DFT results

Within GGA-PBEsol, an unsupported (112̄0) film with a thickness of 1.1 nm, made of hexagonal Co in P6₃/mmc, hexagonal (9-monolayer film, J ∥ [11̄00], 300 K) (remark: not checked against measurements; a lower magnetic state may have been missed) is found to have a ballistic conductance per width (Fermi level shifted by -0.2 eV) of 11.0 G₀/nm, a ballistic conductance per width (Fermi level shifted by -0.1 eV) of 11.2 G₀/nm, a ballistic conductance per width (Fermi level shifted by +0.1 eV) of 11.1 G₀/nm and a ballistic conductance per width (Fermi level shifted by +0.2 eV) of 11.7 G₀/nm.

Within r²SCAN, a free-standing 0.9 nm thick (100) film of HfN in Fm-3m (4 atomic layers, 300 K, current along [011]) (remark: not checked against measurements) is found to have a ballistic conductance per width (Fermi level shifted by -0.2 eV) of 10.5 G₀/nm, a ballistic conductance per width (Fermi level shifted by -0.1 eV) of 11.9 G₀/nm, a ballistic conductance per width (Fermi level shifted by +0.1 eV) of 13.4 G₀/nm and a ballistic conductance per width (Fermi level shifted by +0.2 eV) of 14.3 G₀/nm.

A free-standing 1.23 nm thick (11-20) film of Cu2Al3 in P-3m1 (6 atomic layers, 300 K, current along [0001]) was studied in PBEsol on rescaled r²SCAN geometries (remark: not checked against measurements), where its ballistic conductance per width equals 8.35 G₀/nm, its ballistic conductance per cross-sectional area equals 0.527 ×10¹⁵ S/m², its ratio to the bulk's ballistic conductance per area equals 0.920 and its ratio to the bulk's conductivity (at the same constant relaxation time) equals 0.797.

Within RPBE on rescaled r²SCAN geometries, an unsupported (112) film with a thickness of 0.68 nm, made of tetragonal NbAs in I4₁md, tetragonal (6 atomic layers thick, different top and bottom surfaces, ordered adsorption of F (3.2 atoms/nm²) on the Nb-terminated top only, conduction along [11̄0] at 300 K) (remark: not checked against measurements; functionals differ widely on its moments; very sensitive to the Fermi level) is found to have a ballistic conductance per width of 1.25 G₀/nm, a ballistic conductance per cross-sectional area of 0.142 ×10¹⁵ S/m², a ratio to the bulk's ballistic conductance per area of 2.36, a ratio to the bulk's conductivity (at the same constant relaxation time) of 0.955 and a share of the ballistic conductance in the majority spin channel of 52 %.

Within PBEsol on rescaled r²SCAN geometries, an unsupported (110) film with a thickness of 0.85 nm, made of cubic OsAl in Pm3̄m, cubic (4-monolayer film, J ∥ [11̄0], 300 K) (remark: not checked against measurements) is found to have a ballistic conductance per width (Fermi level shifted by -0.2 eV) of 11.0 G₀/nm, a ballistic conductance per width (Fermi level shifted by -0.1 eV) of 11.1 G₀/nm, a ballistic conductance per width (Fermi level shifted by +0.1 eV) of 10.8 G₀/nm and a ballistic conductance per width (Fermi level shifted by +0.2 eV) of 9.74 G₀/nm.

Within RPBE on rescaled r²SCAN geometries, a free-standing 1.17 nm thick (010) film of NiSi in Pnma (7 atomic layers, with 3.5 Cl atoms/nm² adsorbed in an ordered layer on the top face, 300 K, current along [100]) (remark: not checked against measurements) is found to have a ballistic conductance per width (Fermi level shifted by -0.2 eV) of 7.07 G₀/nm, a ballistic conductance per width (Fermi level shifted by -0.1 eV) of 7.44 G₀/nm, a ballistic conductance per width (Fermi level shifted by +0.1 eV) of 8.72 G₀/nm and a ballistic conductance per width (Fermi level shifted by +0.2 eV) of 8.29 G₀/nm.

Within PBEsol + non-self-consistent spin-orbit coupling on rescaled r²SCAN geometries, a free-standing 1.14 nm thick (111) film of TaN in Fm-3m (9 atomic layers, both faces Ta-terminated, 300 K, current along [10-1]) (remark: not checked against measurements) is found to have a ballistic conductance per width (Fermi level shifted by -0.2 eV) of 12.2 G₀/nm, a ballistic conductance per width (Fermi level shifted by -0.1 eV) of 13.1 G₀/nm, a ballistic conductance per width (Fermi level shifted by +0.1 eV) of 13.6 G₀/nm and a ballistic conductance per width (Fermi level shifted by +0.2 eV) of 14.2 G₀/nm.

Within PBEsol on rescaled r²SCAN geometries, a free-standing 0.8 nm thick (110) film of TiSi2 in Cmcm (14 atomic layers, both faces Si-terminated and cut 0.40 Å above the next Si layer, 300 K, current along [1-10]) (remark: not checked against measurements) is found to have a ballistic conductance per width (Fermi level shifted by -0.2 eV) of 2.96 G₀/nm, a ballistic conductance per width (Fermi level shifted by -0.1 eV) of 3.28 G₀/nm, a ballistic conductance per width (Fermi level shifted by +0.1 eV) of 3.08 G₀/nm and a ballistic conductance per width (Fermi level shifted by +0.2 eV) of 2.37 G₀/nm.

Within PBEsol + non-self-consistent spin-orbit coupling on rescaled r²SCAN geometries, an unsupported (101) film with a thickness of 0.36 nm, made of tetragonal Ru₂Al₃ in I4/mmm, tetragonal (6 atomic planes, both surfaces truncated at the Al plane 0.58 Å above the next Al plane, current in the [010] direction at 300 K) (remark: not checked against measurements; partly reconstructed from the ideal cut) is found to have a ballistic conductance per width (Fermi level shifted by -0.2 eV) of 3.52 G₀/nm, a ballistic conductance per width (Fermi level shifted by -0.1 eV) of 3.33 G₀/nm, a ballistic conductance per width (Fermi level shifted by +0.1 eV) of 2.74 G₀/nm and a ballistic conductance per width (Fermi level shifted by +0.2 eV) of 2.63 G₀/nm.

A free-standing 0.7 nm thick (100) film of Ru2Si in Pnma (16 atomic layers, both faces Ru-terminated and cut 0.18 Å above the next Si layer, 300 K, current along [010]) was studied in r²SCAN (remark: not checked against measurements; magnetic here, unlike the bulk, perhaps spuriously; functionals differ widely on its moments), where its ballistic conductance per width (Fermi level shifted by -0.2 eV) equals 7.37 G₀/nm, its ballistic conductance per width (Fermi level shifted by -0.1 eV) equals 6.95 G₀/nm, its ballistic conductance per width (Fermi level shifted by +0.1 eV) equals 6.91 G₀/nm and its ballistic conductance per width (Fermi level shifted by +0.2 eV) equals 6.09 G₀/nm.

An unsupported (100) film with a thickness of 0.8 nm, made of tetragonal CuAl₂ in I4/mcm, tetragonal ([001] transport at 300 K, 8-atomic-layer slab with two Al-terminated surfaces, each cleaved 1.09 Å above the underlying Al layer, top side carrying an ordered N adlayer of 3.5 × 10¹⁴ atoms/cm²) was studied in PBEsol on rescaled r²SCAN geometries (remark: not checked against measurements; partly reconstructed from the ideal cut), where its ballistic conductance per width (Fermi level shifted by -0.2 eV) equals 4.88 G₀/nm, its ballistic conductance per width (Fermi level shifted by -0.1 eV) equals 5.67 G₀/nm, its ballistic conductance per width (Fermi level shifted by +0.1 eV) equals 4.85 G₀/nm and its ballistic conductance per width (Fermi level shifted by +0.2 eV) equals 4.59 G₀/nm.

Within RPBE on rescaled r²SCAN geometries, a free-standing 0.73 nm thick (100) film of PtAl in P213 (6 atomic layers, both faces Al/Pt-terminated and cut 0.92 Å above the next Al/Pt layer, with 4.2 Cl atoms/nm² adsorbed in an ordered layer on the top face, 300 K, current along the less conductive in-plane <100> axis) (remark: not checked against measurements) is found to have a ballistic conductance per width of 3.59 G₀/nm, a ballistic conductance per cross-sectional area of 0.375 ×10¹⁵ S/m², a ratio to the bulk's ballistic conductance per area of 1.62, a ratio to the bulk's conductivity (at the same constant relaxation time) of 1.61 and a ratio to the clean film's ballistic conductance (along the same crystal direction) of 0.783.

An unsupported (0001) film with a thickness of 0.65 nm, made of hexagonal Os in P6₃/mmc, hexagonal (thickness: 3 atomic layers, top-side adsorbate: ordered Cl at 7.7 atoms/nm², temperature: 300 K, transport direction: [112̄0]) was studied in PBEsol on rescaled r²SCAN geometries (remark: not checked against measurements; the adsorbed atoms are so close that they probably repel and overlap), where its ballistic conductance per width equals 9.52 G₀/nm, its ballistic conductance per cross-sectional area equals 1.14 ×10¹⁵ S/m², its ratio to the bulk's ballistic conductance per area equals 0.961, its ratio to the bulk's conductivity (at the same constant relaxation time) equals 0.747 and its ratio to the clean film's ballistic conductance (along the same crystal direction) equals 0.758.

Within PBEsol on rescaled r²SCAN geometries, an unsupported (112) film with a thickness of 1.09 nm, made of tetragonal NbP in I4₁md, tetragonal (10 atomic layers thick, different top and bottom surfaces, ordered adsorption of H (3.4 atoms/nm²) on the Nb-terminated top only, conduction along [11̄0] at 300 K) (remark: not checked against measurements; functionals differ widely on its moments) is found to have a ballistic conductance per width of 3.01 G₀/nm, a ballistic conductance per cross-sectional area of 0.215 ×10¹⁵ S/m², a ratio to the bulk's ballistic conductance per area of 2.99, a ratio to the bulk's conductivity (at the same constant relaxation time) of 1.26 and a ratio to the clean film's ballistic conductance (along the same crystal direction) of 0.817.

Within PBEsol + non-self-consistent spin-orbit coupling on rescaled r²SCAN geometries, an unsupported (0001) film with a thickness of 2.4 nm, made of hexagonal TaSi₂ in P6₂22, hexagonal (11-monolayer film, J ∥ [101̄0], 300 K) (remark: not checked against measurements) is found to have a ballistic conductance per width (Fermi level shifted by -0.2 eV) of 10.5 G₀/nm, a ballistic conductance per width (Fermi level shifted by -0.1 eV) of 11.3 G₀/nm, a ballistic conductance per width (Fermi level shifted by +0.1 eV) of 11.9 G₀/nm and a ballistic conductance per width (Fermi level shifted by +0.2 eV) of 10.9 G₀/nm.

Within RPBE on rescaled r²SCAN geometries, an unsupported (001) film with a thickness of 2.12 nm, made of tetragonal Os₂Al₃ in I4/mmm, tetragonal (15-atomic-layer slab, both surfaces Al-terminated, unrelaxed spacing of 1.26 Å to the subsurface Os layer, T = 300 K, transport along [010]) (remark: not checked against measurements) is found to have a ballistic conductance per width (Fermi level shifted by -0.2 eV) of 19.6 G₀/nm, a ballistic conductance per width (Fermi level shifted by -0.1 eV) of 16.2 G₀/nm, a ballistic conductance per width (Fermi level shifted by +0.1 eV) of 12.7 G₀/nm and a ballistic conductance per width (Fermi level shifted by +0.2 eV) of 11.6 G₀/nm.

An unsupported (001) film with a thickness of 0.4 nm, made of tetragonal Pt₂Si in I4/mmm, tetragonal (3 atomic layers, Si-terminated on both sides, T = 300 K, transport along [010]) was studied in r²SCAN (remark: not checked against measurements), where its ballistic conductance per width (Fermi level shifted by -0.2 eV) equals 1.47 G₀/nm, its ballistic conductance per width (Fermi level shifted by -0.1 eV) equals 1.52 G₀/nm, its ballistic conductance per width (Fermi level shifted by +0.1 eV) equals 1.64 G₀/nm and its ballistic conductance per width (Fermi level shifted by +0.2 eV) equals 1.68 G₀/nm.

An unsupported (101̄0) film with a thickness of 1.78 nm, made of trigonal Ta₂N in P3̄m1, trigonal (20 atomic planes, both surfaces truncated at the Ta plane 0.89 Å above the next Ta plane, current in the [12̄10] direction at 300 K) was studied in RPBE on rescaled r²SCAN geometries (remark: not checked against measurements; functionals differ widely on its moments), where its ballistic conductance per width (Fermi level shifted by -0.2 eV) equals 12.1 G₀/nm, its ballistic conductance per width (Fermi level shifted by -0.1 eV) equals 12.3 G₀/nm, its ballistic conductance per width (Fermi level shifted by +0.1 eV) equals 12.7 G₀/nm and its ballistic conductance per width (Fermi level shifted by +0.2 eV) equals 13.1 G₀/nm.

An unsupported (110) film with a thickness of 1.14 nm, made of tetragonal WSi₂ in I4/mmm, tetragonal (thickness: 5 atomic layers, top-side adsorbate: ordered H at 5.6 atoms/nm², temperature: 300 K, transport direction: [11̄0]) was studied in r²SCAN (remark: not checked against measurements), where its ballistic conductance per width (Fermi level shifted by -0.2 eV) equals 7.18 G₀/nm, its ballistic conductance per width (Fermi level shifted by -0.1 eV) equals 5.84 G₀/nm, its ballistic conductance per width (Fermi level shifted by +0.1 eV) equals 6.16 G₀/nm and its ballistic conductance per width (Fermi level shifted by +0.2 eV) equals 6.15 G₀/nm.

Within PBEsol + non-self-consistent spin-orbit coupling on rescaled r²SCAN geometries, an unsupported (111) film with a thickness of 0.35 nm, made of cubic AuAl₂ in Fm3̄m, cubic (3-atomic-layer slab, both surfaces Al-terminated, unrelaxed spacing of 0.87 Å to the subsurface Au layer, T = 300 K, transport along [101̄]) (remark: not checked against measurements) is found to have a ballistic conductance per width (Fermi level shifted by -0.2 eV) of 4.61 G₀/nm, a ballistic conductance per width (Fermi level shifted by -0.1 eV) of 4.61 G₀/nm, a ballistic conductance per width (Fermi level shifted by +0.1 eV) of 4.51 G₀/nm and a ballistic conductance per width (Fermi level shifted by +0.2 eV) of 4.01 G₀/nm.

Within PBEsol on rescaled r²SCAN geometries, an unsupported (001) film with a thickness of 2.34 nm, made of tetragonal TaAs in I4₁md, tetragonal (16-atomic-layer slab, asymmetrically terminated, topmost layer Ta, 300 K, J ∥ lower-σ in-plane <100> axis) (remark: not checked against measurements; a lower magnetic state may have been missed; the relaxation wasn't fully converged) is found to have a ballistic conductance per width (Fermi level shifted by -0.2 eV) of 10.9 G₀/nm, a ballistic conductance per width (Fermi level shifted by -0.1 eV) of 9.67 G₀/nm, a ballistic conductance per width (Fermi level shifted by +0.1 eV) of 6.02 G₀/nm and a ballistic conductance per width (Fermi level shifted by +0.2 eV) of 4.93 G₀/nm.

A free-standing 2.29 nm thick (110) film of PtAl2 in Fm-3m (11 atomic layers, 300 K, current along [1-10]) was studied in PBEsol on rescaled r²SCAN geometries (remark: not checked against measurements), where its ballistic conductance per width (Fermi level shifted by -0.2 eV) equals 20.4 G₀/nm, its ballistic conductance per width (Fermi level shifted by -0.1 eV) equals 21.1 G₀/nm, its ballistic conductance per width (Fermi level shifted by +0.1 eV) equals 21.0 G₀/nm and its ballistic conductance per width (Fermi level shifted by +0.2 eV) equals 21.1 G₀/nm.

An unsupported (112̄0) film with a thickness of 0.85 nm, made of hexagonal Al₃Ir in P6₃/mmc, hexagonal (4-monolayer film, J ∥ [0001], 300 K) was studied in RPBE on rescaled r²SCAN geometries (remark: not checked against measurements), where its ballistic conductance per width (Fermi level shifted by -0.2 eV) equals 3.30 G₀/nm, its ballistic conductance per width (Fermi level shifted by -0.1 eV) equals 3.08 G₀/nm, its ballistic conductance per width (Fermi level shifted by +0.1 eV) equals 3.09 G₀/nm and its ballistic conductance per width (Fermi level shifted by +0.2 eV) equals 3.58 G₀/nm.

Within RPBE on rescaled r²SCAN geometries, an unsupported (001) film with a thickness of 0.66 nm, made of tetragonal Al₃Hf in I4/mmm, tetragonal (Al3Ti-type (D022), 3 atomic planes, Al-terminated top and bottom, 300 K, transport direction [110]) (remark: not checked against measurements) is found to have a ballistic conductance per width of 4.83 G₀/nm, a ballistic conductance per cross-sectional area of 0.556 ×10¹⁵ S/m², a ratio to the bulk's ballistic conductance per area of 1.22 and a ratio to the bulk's conductivity (at the same constant relaxation time) of 0.885.